Calculated properties

1. CoAu2Cu3Sn6 in P3m1: DFT-HSE06 average DOS within approximately ±0.4 eV of the Fermi level 0.314 states/eV per atom
2. Nb5B6 in Cmmm, +1.5% uniaxial strain along [010]: DFT-r2SCAN average DOS within approximately ±0.4 eV of the Fermi level 0.284 states/eV per atom, energy difference ΔE with respect to the unstrained lattice 3.544 meV atom⁻¹, σ (uniaxial, tension positive) 6.990 GPa
3. SnP2 in Pa-3, #205: rSCAN average DOS within approximately ±0.4 eV of the Fermi level 0.192 states/eV per atom
4. ordered Ba0.5Sr0.5Co2P4 in P4/mmm, #123, +3% (001) biaxial strain, out-of-plane dimension fixed: DFT (LDA) average DOS within approximately ±0.4 eV of the Fermi level 0.567 states/eV per atom, average of the two in-plane principal stresses (tension taken as positive) 7.523 GPa
5. Pt2Al in Pnma, #62, (010)-plane biaxial strain: -1.2%: DFT-PBEsol average DOS within approximately ±0.4 eV of the Fermi level 0.371 states/eV per atom, energy difference ΔE with respect to the unstrained lattice 3.902 meV atom⁻¹, average of the two in-plane principal stresses (tension taken as positive) -3.719 GPa
6. dicobalt arsenide in I4/mmm, #139: DFT-r2SCAN (remark: doubtful) average DOS within approximately ±0.4 eV of the Fermi level 0.656 states/eV per atom
7. ordered WSe1.2Te0.8 in P-3m1, #164, keeping the Pt5Se6Te4 lattice: EV93 average DOS within approximately ±0.4 eV of the Fermi level 0.929 states/eV per atom
8. MnFe3B4 in Pmm2, #25: HISS average DOS within approximately ±0.4 eV of the Fermi level 0.205 states/eV per atom, spin polarization ratio near the Fermi energy -10.08 %, largest single-site spin moment (m_max) 3.159 Bohr magnetons